First-principles data

At the HSE level, PbMnCl₅ (C2/c) shows a maximum magnitude of the atomic-sphere moment μ(Mn) of 3.70 μB.
According to HSE, SrFe2(PO4)2 (P21/c) has a maximum magnitude of the atomic-sphere moment μ(Fe) of 3.44 μB.
According to HSE, SrLaMnFeO₆ (Pmma) has a maximum magnitude of the atomic-sphere moment μ(Fe) of 3.88 μB and a maximum magnitude of the atomic-sphere moment μ(Mn) of 2.67 μB.
According to HSE, NiPdO₃ (R3̄) has a maximum magnitude of the atomic-sphere moment μ(Ni) of 1.68 μB.
At the HSE level, Sr₄AmTi₅O₁₅ (C2/m) shows a maximum magnitude of the atomic-sphere moment μ(Am) of 6.30 μB.
At the HSE level, K₂ZnNiF₆ (Fm3̄m) shows a maximum magnitude of the atomic-sphere moment μ(Ni) of 1.76 μB.
According to HSE, double perovskite Sr₂MnUO₆ has a maximum magnitude of the atomic-sphere moment μ(Mn) of 4.23 μB and a maximum magnitude of the atomic-sphere moment μ(U) of 0.14 μB.
At the HSE level, KUCl₅ (C2/c) shows a maximum magnitude of the atomic-sphere moment μ(U) of 1.86 μB.
According to HSE, PuTiCl₆ (C2/m) has a maximum magnitude of the atomic-sphere moment μ(Pu) of 4.73 μB and a maximum magnitude of the atomic-sphere moment μ(Ti) of 0.82 μB.
At the HSE level, Sr2NiRhO6 (P21/c) shows a maximum magnitude of the atomic-sphere moment μ(Ni) of 1.69 μB, a maximum magnitude of the atomic-sphere moment μ(Rh) of 1.34 μB and a maximum magnitude of the atomic-sphere moment μ(O) of 0.22 μB.
According to HSE, Cs2AgCdF6 (I4/mmm) has a maximum magnitude of the atomic-sphere moment μ(Ag) of 0.62 μB.
According to HSE, Rb₃ThU₂O₉ (P3m1) has a maximum magnitude of the atomic-sphere moment μ(U) of 0.88 μB.
According to HSE, Bi₅Ir₂O₁₂ (C2/m) has a maximum magnitude of the atomic-sphere moment μ(Ir) of 0.57 μB and a maximum magnitude of the atomic-sphere moment μ(O) of 0.15 μB.
At the HSE level, SrCa₇Mn₇TiO₂₁ (P1) shows a maximum magnitude of the atomic-sphere moment μ(Mn) of 3.38 μB.
According to HSE, Mg₂TaMoO₆ (P2₁/m) has a maximum magnitude of the atomic-sphere moment μ(Mo) of 1.67 μB.
According to HSE, RbSrMnCl₅ (C2/c) has a maximum magnitude of the atomic-sphere moment μ(Mn) of 4.36 μB.